Computed values

According to DD-RSH-CAM, O vacancy in N-Nb2O5 (C2/m) (site 4i at 0.3 0 0.78) (remark: further charges may be stable; By its imaginary polar vibration the perfect crystal would distort at 0 K, and these numbers are for the undistorted form) has a luminescence band width at 300 K for capture of a hole by the defect with charge +1 of 0.78 eV.
At the r2SCAN level, RuP3O9 (P-1, No. 2) shows a NN P–O separation of 1.49 Å and a NN Ru–O separation of 2.03 Å.
At the r2SCAN level, the (100) surface of barium aluminum silicide Ba2Al7Si (P-4m2, No. 115) (BaAl4 termination above BaAl3Si) shows an E_vac − EF of 3.4 eV.
At the r2SCAN level, a random mixed crystal of MnIr0.75Rh0.25 (P4/mmm, No. 123) shows a ⟨dNN(Mn–Ir)⟩ of 2.65 Å, a ⟨dNN(Mn–Rh)⟩ of 2.65 Å, an average first-neighbour Ir–Ir interatomic distance of 2.74 Å, a ⟨dNN(Ir–Rh)⟩ of 2.75 Å and an average first-neighbour Rh–Rh interatomic distance of 2.76 Å.
According to r2SCAN, a random mixed crystal of Y3In3WO12 (R-3, No. 148) has a V/N of 13 Å³ per atom.
According to HSE06, the (102) surface of TmBi2O4Br (P4/mmm) (ending in O over O and Bi, from the bulk band edges) (remark: 4f levels left out) has an ionization potential (IP) of 6.3 eV.
At the r2SCAN level, the (010) surface of scandium oxide ScO (Pmmn, No. 59) (half a plane of ScO termination above O) shows a surface energy σ of 1.2 J/m².
At the r2SCAN level, the (11-20) surface of Tl6TeO6 (R-3, No. 148) (Tl termination above O) shows a surface energy σ of 0.2 J/m².
At the HSE06 level, the (10-11) surface of calcium cobalt iridium oxide Ca3CoIrO6 (R-3c, No. 167) (Ca termination above O, from the bulk band edges) shows an electron affinity of 3.2 eV.
At the r2SCAN level, a neutral Mn-site vacancy in manganese iron boride MnFe3B4 (Pm, No. 6) (at the Mn-rich extreme) shows a defect formation energy of 2.2 eV.
According to r2SCAN+U, the (001) surface of FeTaO4 (P2/c) (ending in 2 O over FeTa, from the bulk band edges) has an ionization potential (IP) of 7.4 eV.
According to r2SCAN with HSE06 band edges, a Ga antisite on the Cu site in Ga2CuAsS2 (I-4m2, No. 119) has a (2+/1+) thermodynamic transition level above the valence band edge of 1.10 eV, a (2+/1+) thermodynamic transition level below the conduction band edge of 0.06 eV, a (1+/0) thermodynamic transition level above the valence band edge of 1.15 eV and a (1+/0) thermodynamic transition level below the conduction band edge of 0.02 eV.
According to r2SCAN, the (100) surface of Mg3SbN (Pm-3m, No. 221) (half a plane of MgSb termination above Mg2N, from the bulk band edges) has an electron affinity of 3.4 eV.
According to r2SCAN+rVV10, the (10-11) surface of InSiTe3 (P-31m, No. 162) (Te termination above In) has a tensile surface stress τ averaged over in-plane directions of 0.3 N/m.
According to r2SCAN, the (201) surface of Zr2Ni2Sn (P4/mbm) (ending in Ni over Zr) has a displacement of surface nickel atoms away from the middle of the slab of -0.21 Å.
According to RPA+ on r2SCAN's orbitals, Na interstitial migration in aluminum oxide Al2O3 (corundum, q=+1) (remark: this method missed its lab check) has a diffusion barrier in the (0 0 1) plane of 2.80 eV.